Simulation summary

Calculations on LuNbO4 [C2/m] with r²SCAN yield a mean distance from the Lu site to its 6 nearest neighbours of 2.214 Å. With GGA-PBEsol, we obtain for VLuO4 [P2/c, #13] a mean distance from the Lu site to its 6 nearest neighbours of 2.270 Å.